Simulation summary

According to r²SCAN on r²SCAN+rVV10 geometries, a surface Ir atom (bonded to 9 Ir, and to Cl of the adsorbate; level with the adsorbate-free surface's top heavy atom; one of 4 alike) beside reacted SiCl4 (split into Cl3Si (on Ir) and Cl (on Ir)) on pristine iridium (111) substrate (areal coverage of 0.98 per square nanometer) (remark: other products may be lower) has an atoms-in-molecules (AIM) charge on Ir in the ground state of 0.05 e, a Bader charge on core-ionised Ir, counting the hole's positive charge of -0.11 e and a highest minus lowest initial-state Ir 4f7/2 core-level shift (CLS) among like atoms of 0.10 eV.